Computed values

| crystal | symmetry | case | functional | result |
|---|---|---|---|---|
| tetragonal Ni₂PrB₂C | I4/mmm, No. 139 | (2 1 3) surface plane, without spin polarization | r²SCAN | surface formation energy 1.8 J m-2 |
| tetragonal V₃SiB₆O₁₂NI | I4̄c2, No. 120 | - | r2SCAN+U | V/N 10 Å3/atom |